DFT results

DFT-PBEsol gives Co2 Pt1 Si4 Zr1 (Pm, No. 6) (at 8 gigapascals) a density of states within about 0.2 eV of the Fermi level of 0.420 states/eV per atom.
DFT (LDA) predicts that Nb1 Pt1 Se2 Te2 (P2/m, No. 10) has a density of states within about 0.2 eV of the Fermi level of 0.733 states/eV per atom.
DFT-PBE predicts that PbSiBi2 (R3m) has a density of states within about 0.2 eV of the Fermi level of 0.405 states/eV per atom.
DFT (r2SCAN) predicts that ordered Sn₀.₅Ge₀.₅S₂ (Cmmm, No. 65) has a density of states within about 0.2 eV of the Fermi level of 0.117 states/eV per atom.
vdW-DF-cx predicts that a 2D slab of Bi2 Br2 Sn1 Zr1 (remark: doubtful) has a density of states within about 0.2 eV of the Fermi level of 0.476 states/eV per atom.
DFT (r2SCAN) gives B2 FeCo (Pm-3m) a density of states within about 0.2 eV of the Fermi level of 0.325 states/eV per atom, a mean Fermi velocity of 6.934 10⁵ m/s, a spin polarisation near the Fermi level of -20.28 % and a largest spin moment on one atom of 3.095 μB. As measured, it has an ordered moment of 3 μB (CuZn type, for Fe, ordered state).
SCAN gives C3 Si2 (R3m, No. 160) a density of states within about 0.2 eV of the Fermi level of 0.142 states/eV per atom.
LAK gives La2MnHfO6 (P4/mmm) a density of states within about 0.2 eV of the Fermi level of 0.282 states/eV per atom, a spin polarisation near the Fermi level of 9.01 % and a largest spin moment on one atom of 4.058 μB.
LDA+SOC gives Mo1 Sn1 Te4 (P6̄m2, No. 187) a density of states within about 0.2 eV of the Fermi level of 0.386 states/eV per atom.
DFT (LDA) predicts that alpha-stannous oxide (P4/nmm, No. 129) ((001) biaxial strain, ε = +1%) has a density of states within about 0.2 eV of the Fermi level of 0.037 states/eV per atom, an energy relative to the unstrained cell of 1.783 meV/atom and a mean in-plane stress, positive in tension of 1.841 GPa.
DFT-PBEsol predicts that Co1 O4 Sb1 (I4̄m2, No. 119) has a density of states within about 0.2 eV of the Fermi level of 0.375 states/eV per atom and a spin polarisation near the Fermi level of -54.49 %.
DFT (LDA) gives Pt3Hg (Pm-3m) (+1.6% biaxial strain in the (111) plane) a density of states within about 0.2 eV of the Fermi level of 0.921 states/eV per atom, a mean Fermi velocity of 4.067 10⁵ m/s, an energy relative to the unstrained cell of 4.208 meV/atom and a mean in-plane stress, positive in tension of 2.977 GPa.
DFT-PBEsol gives BaCuO2 (Pmma) a density of states within about 0.2 eV of the Fermi level of 0.659 states/eV per atom, a spin polarisation near the Fermi level of 23.05 % and a largest spin moment on one atom of 0.171 μB.
PW91 predicts that L12 CoPd₃ (remark: doubtful) has a density of states within about 0.2 eV of the Fermi level of 1.622 states/eV per atom and a mean Fermi velocity of 2.192 10⁵ m/s.
DFT-PBEsol predicts that Lu1 O6 Sc1 Ti2 (P3̄m1, No. 164) (at 5 gigapascals) has a density of states within about 0.2 eV of the Fermi level of 0.437 states/eV per atom, a spin polarisation near the Fermi level of 46.45 % and a largest spin moment on one atom of 0.392 μB.
PBE+rVV10L gives TaNbN2 (P-6m2) (+5.4% shear strain between [1-100] and [0001]) a density of states within about 0.2 eV of the Fermi level of 0.204 states/eV per atom, a mean Fermi velocity of 4.303 10⁵ m/s, an energy relative to the unstrained cell of 19.82 meV/atom and a shear stress of 10.95 GPa.